a mean-field microkinetic model on rev-vdW-DF2 (worse than guessing on published processes) gives thermal ALD of Mo on Mo(110) from Mo(C6H6)(CO)3, then H2 (doses: 10 Pa for 2 s then 100 Pa for 10 s, with 5 s purges) (remark: this model missed its lab check; the model has no sink for the precursor's carbon, so any that stays limits growth; no growth of Mo, with solid MoC favoured; that may be false, as this functional puts deposition too far uphill; not yet steady) a net GPC (Mo, 200 °C) of 0.015 atoms/nm².